{"formula": "IrSrAs", "sg": "P2_13, cubic", "xc": "r2SCAN meta-GGA", "E_f [eV per atom]": -0.90}
{"formula": "MgAl2GeAs4", "sg": "I-4", "xc": "r2SCAN+rVV10", "E_f [eV per atom]": -0.45}
{"formula": "K2PdSiTe4", "sg": "I4/mcm", "xc": "r2SCAN+rVV10", "E_f [eV per atom]": -0.69}
{"formula": "Ba3In3Ge2TaO14", "sg": "P321, trigonal", "xc": "HSE06 hybrid DFT", "E_f [eV per atom]": -2.30}
{"formula": "Sc7ZrV7O32C", "sg": "Fmm2, orthorhombic", "xc": "HSE06 hybrid DFT", "E_f [eV per atom]": -2.91}
{"formula": "PdLa4O7", "sg": "C2/m, monoclinic", "xc": "HSE06 hybrid DFT", "E_f [eV per atom]": -3.05}
{"formula": "ThSr2O4", "sg": "Pbam, orthorhombic", "xc": "r2SCAN meta-GGA", "E_f [eV per atom]": -3.47}
{"formula": "Sr4PdO5", "sg": "I4/m", "case": "no spin", "xc": "r2SCAN+rVV10", "E_f [eV per atom]": -2.40}
{"formula": "CdNdBaPSe2", "sg": "Cmcm, orthorhombic", "xc": "r2SCAN meta-GGA", "E_f [eV per atom]": -1.65}
{"formula": "GaMg4AgS6", "sg": "P3, trigonal", "xc": "r2SCAN meta-GGA", "E_f [eV per atom]": -1.30}
{"formula": "Fe2O13N4", "sg": "C2, monoclinic", "xc": "r2SCAN+U+rVV10", "E_f [eV per atom]": -0.62}
{"formula": "CuZr2Sb3", "sg": "P2_1/m, monoclinic", "case": "nonmagnetic calculation", "xc": "r2SCAN meta-GGA", "E_f [eV per atom]": -0.53}
{"formula": "Ge3Se4S", "sg": "C2/m, monoclinic", "xc": "r2SCAN+rVV10", "E_f [eV per atom]": -0.17}
{"formula": "VBaO3Cl", "sg": "Pnma, orthorhombic", "xc": "r2SCAN meta-GGA", "E_f [eV per atom]": -2.89}
{"formula": "o'-P2O5", "sg": "Pnma", "xc": "r2SCAN meta-GGA", "E_f [eV per atom]": -2.12, "measured": "P4O10 (phase not stated): formation enthalpy = -2984 kJ/mol (298 K)"}
{"formula": "HgAgF3", "sg": "R3c, rhombohedral", "xc": "r2SCAN meta-GGA", "E_f [eV per atom]": -1.40}